Computed values

- CoNi$_2$Te$_2$ (Ibam), (110) surface, 10.3 Å thick: MS-B86bl density of states within about 0.2 eV of the Fermi level 0.712 states/eV per atom
- Ag$_2$Cr$_2$SnS$_6$ (C2/m), (110) surface, 10.3 Å thick: PBEsol surface energy 0.70 J/m²
- In3Ga2P2As3 (Cm), C substituting for P (next to 2 Ga and 2 In), 1 in 6: MACE-MPA-0 (machine-learned potential) substitution energy 2.78 eV
- rock-salt GaTe (Fm-3m), Sn substituting for Ga, 1 in 27: optB86b-vdW (remark: doubtful: it includes the strain energy of another functional's geometry) substitution energy 0.16 eV
- NbRhCuIn (F$\bar{4}$3m): HSE06 calculated smallest direct gap 1.149 eV
- Sr2Pt2In (C2/c), (100) surface, 19.9 Å film: vdW-DF3-opt2 density of states within about 0.2 eV of the Fermi level 0.475 states/eV per atom
- Sr$_4$Cu$_4$Sc$_3$AlN$_4$ (I4mm): BLYP (remark: doubtful: it includes the strain energy of another functional's geometry) energy of mixing from SrCuAlN and SrCuScN in the P4/nmm structure 0.164 meV/atom
- Ga$_3$B$_5$In$_4$P$_8$As$_4$ (C2): r2SCAN (remark: doubtful) hole mass (harmonic mean over directions) 0.441 m_e
- IrNiSe4 (C2/m): HSE06+D3(BJ) calculated band gap 0.00 eV
- NbPd (P4/mmm), (101) surface, 13.8 Å thick: HSE06 (remark: doubtful: it includes the strain energy of another functional's geometry) surface energy 2.18 J/m²
- V$_2$WSi$_2$ (P4/mbm), (100) surface, 9.7 Å thick: r²SCAN+SOC work function 4.70 eV
- K$_2$SiAs$_2$ (Ibam), neutral $\mathrm{V_{Si}}$, simulation box of 30 atoms: DD-RSH-CAM calculated widest gap near the Fermi level 1.378 eV, calculated gap between filled and empty levels 1.378 eV